First-principles data

Q: What does r2SCAN+U give for CuFeMg14O16 (P4/mmm)?
A: The Mg–O nearest-neighbor distance is 2.04 Å, the Cu–O nearest-neighbor distance is 2.10 Å and the Fe–O nearest-neighbor distance is 2.10 Å.

Q: What does r2SCAN+rVV10 give for MgSbTe3Tl (P2_1/m)?
A: The Mg–Te nearest-neighbor distance is 2.79 Å, the Sb–Te nearest-neighbor distance is 2.87 Å and the Tl–Te nearest-neighbor distance is 3.38 Å.

Task: estimate the r2SCAN result for Sc2Pd4GaSi (Amm2).
Answer: Pd–Si nearest-neighbor distance 2.46 Å, Pd–Ga nearest-neighbor distance 2.54 Å, Sc–Ga nearest-neighbor distance 2.85 Å and Sc–Si nearest-neighbor distance 2.85 Å

Q: What does r2SCAN give for Ca3N8Ta3W (R-3m)?
A: The W–N nearest-neighbor distance is 2.10 Å, the Ta–N nearest-neighbor distance is 2.13 Å and the Ca–N nearest-neighbor distance is 2.40 Å.

Task: estimate the r2SCAN result for Ac2MgMnS5 (Cmc2_1).
Answer: Mn–S nearest-neighbor distance 2.36 Å, Mg–S nearest-neighbor distance 2.53 Å and Ac–S nearest-neighbor distance 3.00 Å

Q: What does r2SCAN give for LaScZn4 (P6/mmm)?
A: The shortest Zn–Zn bond length is 2.53 Å, the Sc–Zn nearest-neighbor distance is 2.91 Å and the La–Zn nearest-neighbor distance is 3.36 Å.

Q: What does r2SCAN give for As4Cu2LaY (P4mm)?
A: The Cu–As nearest-neighbor distance is 2.48 Å, the shortest As–As bond length is 2.79 Å, the Y–As nearest-neighbor distance is 2.98 Å and the La–As nearest-neighbor distance is 3.06 Å.

Q: What does r2SCAN give for BaCa9Sr2 (P4/mmm)?
A: The shortest Ca–Ca bond length is 4.03 Å, the Sr–Ca nearest-neighbor distance is 4.03 Å and the Ba–Ca nearest-neighbor distance is 4.05 Å.

Task: estimate the r2SCAN result for MnN4Sc3 (Cmmm).
Answer: Mn–N nearest-neighbor distance 2.07 Å and Sc–N nearest-neighbor distance 2.16 Å

Q: What does r2SCAN+rVV10 give for OPb (Aem2)?
A: The Pb–O nearest-neighbor distance is 2.22 Å.

Task: estimate the r2SCAN+rVV10 result for DyRb3Tb2Te6 (C2/m).
Answer: Dy–Te nearest-neighbor distance 3.09 Å, Tb–Te nearest-neighbor distance 3.10 Å and Rb–Te nearest-neighbor distance 3.61 Å

Q: What does r2SCAN give for AlC2Hf4S (P-6m2)?
A: The Hf–C nearest-neighbor distance is 2.27 Å, the Hf–S nearest-neighbor distance is 2.64 Å and the Hf–Al nearest-neighbor distance is 3.00 Å.

Task: estimate the r2SCAN result for MnPtCu2 (I4/mmm).
Answer: shortest Cu–Cu bond length 2.64 Å and Mn–Pt nearest-neighbor distance 2.64 Å

Task: estimate the r2SCAN+U result for Pu2Br3Cl (C2/m).
Answer: Pu–Cl nearest-neighbor distance 2.93 Å and Pu–Br nearest-neighbor distance 3.04 Å

Q: What does r2SCAN give for ordered Y3GeTe0.5S1.5 (C2/m)?
A: The Y–S nearest-neighbor distance is 2.75 Å, the Y–Ge nearest-neighbor distance is 2.82 Å and the Y–Te nearest-neighbor distance is 3.03 Å.

Q: What does r2SCAN+rVV10 give for CsMoO2Cl3 (Imma)?
A: The Mo–O nearest-neighbor distance is 1.69 Å, the Mo–Cl nearest-neighbor distance is 2.37 Å and the Cs–O nearest-neighbor distance is 3.13 Å.

Q: What does r2SCAN give for BaLaAu3 (Cmcm)?
A: The shortest Au–Au bond length is 2.81 Å, the La–Au nearest-neighbor distance is 3.10 Å and the Ba–Au nearest-neighbor distance is 3.40 Å.

Q: What does r2SCAN give for Li2ErYSe4 (P2/m)?
A: The Er–Se nearest-neighbor distance is 2.83 Å, the Li–Se nearest-neighbor distance is 2.83 Å and the Y–Se nearest-neighbor distance is 2.85 Å.

Q: What does r2SCAN give for SrCmAtO6 (P-31c)?
A: The At–O nearest-neighbor distance is 2.01 Å, the nearest-neighbour distance d(Cm–O) is 2.34 Å and the Sr–O nearest-neighbor distance is 2.57 Å.

Q: What does r2SCAN+rVV10 give for CaLaP (I4/mmm)?
A: The Ca–P nearest-neighbor distance is 3.04 Å and the La–P nearest-neighbor distance is 3.10 Å.

Q: What does r2SCAN+U give for Fr2LiCeBr6 (Fm-3m)?
A: The Li–Br nearest-neighbor distance is 2.76 Å, the Ce–Br nearest-neighbor distance is 2.90 Å and the Fr–Br nearest-neighbor distance is 4.01 Å.

Task: estimate the r2SCAN+U result for FeKMgO8P2 (P2_1/c).
Answer: P–O nearest-neighbor distance 1.52 Å, Fe–O nearest-neighbor distance 1.91 Å, Mg–O nearest-neighbor distance 2.01 Å and K–O nearest-neighbor distance 2.76 Å

Q: What does r2SCAN+rVV10 give for SrCa2Po3 (Immm)?
A: The Ca–Po nearest-neighbor distance is 3.24 Å and the Sr–Po nearest-neighbor distance is 3.31 Å.

Q: What does r2SCAN+rVV10 give for CsAsH2 (Pmmn)?
A: The As–H nearest-neighbor distance is 1.53 Å and the Cs–H nearest-neighbor distance is 3.11 Å.